Computed values

We ran DFT (r2SCAN) on Na5AuP2 [No. 194] and found that its electron mass m* in the basal (ab) plane is 0.55 m_0 and its m_e* along c is 0.31 m_0. When C12H16ClN5O2S [No. 2] is calculated with r2SCAN+rVV10, the electron m* at 17° relative to [110] is 21 m_0. When LiVSi2O6 pyroxene is calculated with r2SCAN+U, the conduction-band effective mass at 5° from the a axis is 30 m_0 and the m_e* along b is 40 m_0. When RbCrVS3 [No. 11] is calculated with DFT (r2SCAN), the m_e* along b is 1.5 m_0 and the effective electron mass m*_e (∥ [101]) is 9.9 m_0. We ran r2SCAN+rVV10 on C6H6CuN2O4 [No. 15] and found that its m_e* along b is 46 m_0 and its electron m* at 3° relative to the c axis is 48 m_0. When CaMg4S5 [No. 12] is calculated with DFT (r2SCAN), the electron m* at 3° relative to [10−1] is 0.39 m_0, the m_e* along b is 0.44 m_0 and the m_e* at 22° from the ab-plane normal is 2.0 m_0. We ran r2SCAN+U+rVV10 on RbMgMoCl6 [No. 149] and found that its electron mass m* in the basal (ab) plane is 9.2 m_0 and its m_e* along c is 4.6 m_0. We ran DFT (r2SCAN) on Na2PbPuS4 [No. 10] and found that its m_e* along b is 2.7 m_0 and its effective mass of electrons along the crystallographic a axis is 5.2 m_0. When Sr2LaAgTe4 [P2/m] is calculated with r2SCAN+rVV10, the m_e* along b is 0.31 m_0, the effective electron mass m*_e (∥ [101]) is 0.31 m_0 and the effective electron mass m*_e (∥ [10−1]) is 6.0 m_0. We ran DFT (r2SCAN) on CaLaMgNbO6 [Cm] and found that its m_e* along b is 1.0 m_0 and its m_e* along c is 2.4 m_0. We ran r2SCAN+U on NiInGaO4 [No. 74] and found that its effective mass of electrons along the crystallographic a axis is 0.26 m_0, its m_e* along c is 0.26 m_0 and its m_e* along b is 0.27 m_0. When Na3WH8 [No. 121] is calculated with DFT (r2SCAN), the electron mass m* in the basal (ab) plane is 14 m_0 and the m_e* along c is 6.4 m_0. We ran DFT (r2SCAN) on Mg9Si5 [No. 155] and found that its electron mass m* in the basal (ab) plane is 0.44 m_0 and its m_e* along c is 0.28 m_0. When Mg2WMoO6 [No. 1] is calculated with r2SCAN+U, the electron m* at 20° relative to [01−1] is 3.6 m_0, the electron m* at 16° relative to [1−1−1] is 10 m_0 and the electron m* at 7° relative to [110] is 15 m_0. When NaCd2CrF8 [No. 65] is calculated with r2SCAN+U, the effective mass of electrons along the crystallographic a axis is 0.86 m_0, the m_e* along b is 2.3 m_0 and the m_e* along c is 3.3 m_0. We ran r2SCAN+rVV10 on C28H24N2O4S4 [No. 2] and found that its conduction-band effective mass at 35° from the a axis is 1.4 m_0, its electron m* at 19° relative to [11−1] is 4.8 m_0 and its electron m* at 12° relative to [111] is 8.7 m_0. We ran r2SCAN+rVV10 on KNa2AuS2 [No. 58] and found that its m_e* along b is 0.58 m_0, its m_e* along c is 0.65 m_0 and its effective mass of electrons along the crystallographic a axis is 1.0 m_0. When K2AgInF6 [No. 148] is calculated with DFT (r2SCAN), the electron mass m* in the basal (ab) plane is 0.52 m_0 and the m_e* along c is 0.53 m_0. Experimentally, AlAs (F-43m) has an electron mass of 0.71 m_e (low temperature). Experimentally, AlAs (zinc blende, F-43m) has an electron mass of 0.71 m_e (density-of-states). When AlAs [P42/mnm] is calculated with DFT (r2SCAN), the electron mass m* in the basal (ab) plane is 0.28 m_0 and the m_e* along c is 0.39 m_0. When RaFe2F7 [No. 2] is calculated with r2SCAN+U, the conduction-band effective mass at 4° from the a axis is 47 m_0. When CaFe3Si2O8(OH) [Pnma] is calculated with r2SCAN+U, the m_e* along b is 4.0 m_0 and the effective mass of electrons along the crystallographic a axis is 44 m_0. We ran DFT (r2SCAN) on LuAg2ScO4 [No. 164] and found that its electron mass m* in the basal (ab) plane is 1.0 m_0 and its m_e* along c is 0.31 m_0. When Sr3CdBr6Cl2 [No. 12] is calculated with r2SCAN+rVV10, the m_e* along b is 0.41 m_0, the conduction-band effective mass at 2° from the a axis is 0.45 m_0 and the m_e* at 2° from the ab-plane normal is 0.82 m_0. We ran DFT (r2SCAN) on Cs2Hf2O5 [No. 12] and found that its m_e* along b is 0.43 m_0, its electron m* at 26° relative to [101] is 0.44 m_0 and its effective electron mass m*_e (∥ [10−1]) is 0.49 m_0.